YSc3Rh4Te4 (P-43m) by MACE-MPA-0+D3(BJ) (machine-learned potential) → transverse speed of sound in a polycrystal 2.622 km/s, elastic Debye temperature 318.6 K
BaSrSnO$_{4}$ (Cmcm, No. 63), silver incorporated on the strontium sublattice, 1-in-6 replacement by hybrid DFT (HSE06) → computed widest gap near the Fermi level 3.181 eV, computed gap between filled and empty levels 0.661 eV, net spin moment of the cell 1 μB, largest spin moment on one atom 0.284 μB